Computed values

tetragonal Cs5VP2Br2 (P4_2/mmc) | r²SCAN | ρ 3.99 g/cm^3 | energy relative to the most stable decomposition products 120 meV/atom | atomization energy per atom 2.78 eV per atom | total density of states (TDOS) at EF 0.11 per eV per atom
orthorhombic Hg6S3F2 (Fmm2) | r2SCAN+D4 | ρ 8.79 g/cm^3 | energy relative to the most stable decomposition products 49 meV/atom
double perovskite Ba2YIrO6 | r²SCAN | ρ 7.42 g/cm^3 | energy relative to the most stable decomposition products -57 meV/atom | atomization energy per atom 5.85 eV per atom | total density of states (TDOS) at EF 0.31 per eV per atom
cubic MnPd3S4 (P-43n) | r²SCAN | ρ 5.93 g/cm^3 | energy relative to the most stable decomposition products 28 meV/atom | atomization energy per atom 4.02 eV per atom | total density of states (TDOS) at EF 0.07 per eV per atom
double perovskite Y2CoRuO6 | r2SCAN+U | ρ 6.30 g/cm^3 | energy relative to the most stable decomposition products 8 meV/atom
tetragonal Tl2CuNiF6 (P4/mbm) | r2SCAN+rVV10 | ρ 7.88 g/cm^3 | energy relative to the most stable decomposition products 6 meV/atom | atomization energy per atom 3.95 eV per atom
monoclinic Na3SbO4 (P2/c) | r2SCAN+rVV10 | ρ 4.42 g/cm^3 | energy relative to the most stable decomposition products -104 meV/atom | atomization energy per atom 4.07 eV per atom
Sr3BiN (Pm-3m) | r²SCAN | ρ 5.66 g/cm^3 | energy relative to the most stable decomposition products -173 meV/atom | atomization energy per atom 3.56 eV per atom